## gas-phase electron-impact dissociative ionization e + Ge(OH)<sub>3</sub> → Ge(OH)<sub>2</sub>⁺ + OH + 2e
PBE0-D3(BJ)//ωB97X-D3(BJ) results
remark: not checked against measurements
thermochemical threshold energy at 0 K: 11.66 eV

## the gas-phase dissociative ionization e⁻ + GeBr3I → GeBr2I + Br⁺ + 2 e⁻
r2SCAN-D4//ωB97X-D3(BJ) results
remark: not checked against measurements
thermochemical threshold energy at 0 K: 14.75 eV

## the gas-phase ion-pair formation e⁻ + ZnCl(OCH2CF3) → Zn(OCH2CF3)⁺ (rearranged) + Cl⁻ + e⁻
B2GP-PLYP-D3(BJ)//ωB97X-D3(BJ) results
remark: not checked against measurements
thermochemical threshold energy at 0 K: 9.21 eV

## the gas-phase dissociative ionization e⁻ + CdBr2 → CdBr + Br⁺ + 2 e⁻
r2SCAN-D4//ωB97X-D3(BJ) results
remark: not checked against measurements
thermochemical threshold energy at 0 K: 15.22 eV

## process CFCl<sub>2</sub>I(g) + e⁻ → CFCl<sub>2</sub>(g) + I⁺(g) + 2e⁻
PBE0-D3(BJ)//ωB97X-D3(BJ) results
thermochemical threshold energy at 0 K: 12.14 eV

## EI fragmentation of gaseous Ga(OH) to Ga⁺ (Ga(OH) + e⁻ → Ga⁺ + OH + 2e⁻)
ωB97M-V//ωB97X-D3(BJ) results
remark: not checked against measurements
thermochemical threshold energy at 0 K: 10.57 eV

## gas-phase dissociative electron attachment e⁻ + AsH2(OiPr) → AsH(OiPr) + H⁻
PBE0-D3(BJ)//ωB97X-D3(BJ) results
remark: not checked against measurements
thermochemical threshold energy at 0 K: 2.24 eV

## the gas-phase dissociative electron attachment e⁻ + ZrCl3(SMe) → ZrCl3 + SMe⁻
CCSD(T)//ωB97X-D3(BJ) results
remark: not checked against measurements
thermochemical threshold energy at 0 K: 1.80 eV

## the gas-phase dissociative electron attachment e⁻ + ZrFCl → ZrCl⁻ + F
B2GP-PLYP-D3(BJ)//ωB97X-D3(BJ) results
remark: not checked against measurements; spin-contaminated
thermochemical threshold energy at 0 K: 5.81 eV

## gas-phase dissociative ionization e⁻ + AsCl2(OEt) → AsCl2 + OEt⁺ (rearranged) + 2 e⁻
PBE0-D3(BJ)//ωB97X-D3(BJ) results
remark: not checked against measurements
thermochemical threshold energy at 0 K: 9.40 eV

## the gas-phase ion-pair formation e⁻ + HfCl3(OPh) → HfCl2(OPh)⁺ + Cl⁻ + e⁻
r2SCAN-D4//ωB97X-D3(BJ) results
remark: not checked against measurements
thermochemical threshold energy at 0 K: 8.82 eV

## I⁻ + GeI<sub>3</sub>⁺ ion-pair channel of gas-phase GeI<sub>4</sub> under electron impact
B2GP-PLYP-D3(BJ)//ωB97X-D3(BJ) results
remark: not checked against measurements
thermochemical threshold energy at 0 K: 6.94 eV

## dissociative electron capture by gaseous YFCl<sub>2</sub> to give YFCl + Cl⁻
r2SCAN-D4//ωB97X-D3(BJ) results
remark: not checked against measurements
thermochemical threshold energy at 0 K: 1.72 eV

## dissociative electron capture by gaseous RhOCl<sub>2</sub> to give RhOCl + Cl⁻
r2SCAN-D4//ωB97X-D3(BJ) results
remark: not checked against measurements
thermochemical threshold energy at 0 K: -0.36 eV

## gas-phase dissociative ionization e⁻ + MoCp2(NH2) → MoCp2⁺ + NH2 + 2 e⁻
r2SCAN-D4//ωB97X-D3(BJ) results
remark: not checked against measurements
thermochemical threshold energy at 0 K: 8.14 eV

## gas-phase dissociative electron attachment e⁻ + CF2=CFCH=CH2 → CH2CCFCF2⁻ + H, parent molecule: 1,1,2-trifluoro-1,3-butadiene
CCSD(T)//ωB97X-D3(BJ) results
remark: not checked against measurements
thermochemical threshold energy at 0 K: 3.03 eV